At the r2SCAN+rVV10 level, cerium-doped o-Hf0.5Zr0.5O2 (Pbcn), dopant content 3.12% of cation sites (stress-free, one quasi-random Zr16Hf15CeO64 cell) (remark: not checked against measurements) shows a relative energy (polar Pca2_1 phase = 0) of 87.5 meV per formula unit. At the DFT (LDA) level, antipolar Pbca-HfO2 with 6.25% of the host cations replaced by indium and 1.56% of the oxygen sites left vacant to compensate (stress-free, one quasi-random Hf30In2O63 cell) (remark: not checked against measurements) shows a relative energy (polar Pca2_1 phase = 0) of -12.6 meV per formula unit. According to r2SCAN+rVV10, tetragonal (P42/nmc) Hf0.5Zr0.5O2 with Pb on 3.12% of the cation sites and compensating vacancies on 1.56% of the O sites (stress-free, one quasi-random Zr16Hf15PbO63 cell) (remark: this method missed its lab check) has a relative energy (polar Pca2_1 phase = 0) of 47.4 meV per formula unit. According to DFT (r2SCAN), antipolar orthorhombic (Pbca) Hf0.5Zr0.5O2 with Gd on 6.25% of the cation sites, Ga on 6.25% of the cation sites and compensating vacancies on 3.12% of the O sites (stress-free, one quasi-random Hf14Zr14Gd2Ga2O62 cell) (remark: not checked against measurements) has a relative energy (polar Pca2_1 phase = 0) of 2.2 meV per formula unit. At the DFT (LDA) level, tin-doped o-HfO2 (Pbcn), dopant content 12.5% of cation sites (stress-free, one quasi-random Hf28Sn4O64 cell) (remark: not checked against measurements) shows a relative energy (polar Pca2_1 phase = 0) of 75.9 meV per formula unit. At the DFT (r2SCAN) level, monoclinic (P21/c) Hf0.75Zr0.25O2 with uncompensated vacancies on 1.56% of the O sites (stress-free, one quasi-random Hf24Zr8O63 cell) (remark: not checked against measurements) shows a relative energy (polar Pca2_1 phase = 0) of -51.9 meV per formula unit. At the DFT (PBEsol) level, La+W co-substituted HfO2 with the tetragonal P42/nmc structure (cation-site fractions: 12.5% La, 6.25% W) (stress-free, one quasi-random Hf26La4W2O64 cell) (remark: the same calculation in r2SCAN+rVV10 missed its lab check; the tetragonal cell is distorted, and is tetragonal only on average) shows a relative energy (polar Pca2_1 phase = 0) of -18.0 meV per formula unit. At the HSE06 on r2SCAN+rVV10 geometries level, antipolar orthorhombic (Pbca) HfO2 with Al on 6.25% of the cation sites, compensating vacancies on 1.56% of the O sites and uncompensated vacancies on 1.56% of the O sites (stress-free, one quasi-random Hf30Al2O62 cell) (remark: not checked against measurements) shows a relative energy (polar Pca2_1 phase = 0) of 20.6 meV per formula unit. According to DFT (PBEsol), monoclinic (P21/c) HfO2 with In on 6.25% of the cation sites and Nb on 6.25% of the cation sites (stress-free, one quasi-random Hf28In2Nb2O64 cell) (remark: not checked against measurements) has a relative energy (polar Pca2_1 phase = 0) of -52.3 meV per formula unit. At the DFT (r2SCAN) level, antipolar orthorhombic (Pbca) HfO2 with Mn on 3.12% of the cation sites and compensating vacancies on 1.56% of the O sites (stress-free, one quasi-random Hf31MnO63 cell) (remark: not checked against measurements) shows a relative energy (polar Pca2_1 phase = 0) of -13.2 meV per formula unit. According to DFT (PBEsol), P42/nmc tetragonal ZrO2 containing 6.25% carbon on the metal sites (stress-free, one quasi-random Zr30C2O64 cell) (remark: the same calculation in r2SCAN+rVV10 missed its lab check; the tetragonal cell is distorted, and is tetragonal only on average) has a relative energy (polar Pca2_1 phase = 0) of 9.4 meV per formula unit. According to DFT (PBEsol), monoclinic P21/c ZrO2 doped with 3.12% C on the cation sites (stress-free, one quasi-random Zr31CO64 cell) (remark: not checked against measurements) has a relative energy (polar Pca2_1 phase = 0) of -54.0 meV per formula unit.